Computed values

vdW-DF-C09 predicts that Sr<sub>5</sub>Sn<sub>2</sub> intermetallic in C2/c has a density of states within about 0.4 eV of the Fermi level of 0.526 states/eV per atom.
HSE predicts that neutral antisite scandium on the platinum sublattice (Sc<sub>Pt</sub>) (next to 2 Si) in scandium platinum silicide (Sc<sub>3</sub>Pt<sub>7</sub>Si<sub>4</sub>) in P-1 (supercell of 28 atoms) has a density of states within about 0.4 eV of the Fermi level of 0.334 states/eV per atom.
vdW-DF3-opt2 predicts that a neutral selenium monovacancy (V<sub>Se</sub>) (next to 2 Ca and 4 La) in calcium lanthanum selenide (Ca<sub>4</sub>LaSe<sub>5</sub>) in I4/mmm (supercell of 30 atoms) has a density of states within about 0.4 eV of the Fermi level of 0.269 states/eV per atom.
SG4 predicts that ordered TiPdNiIn<sub>0.5</sub>Al<sub>0.5</sub> in P-4m2 has a density of states within about 0.4 eV of the Fermi level of 0.779 states/eV per atom.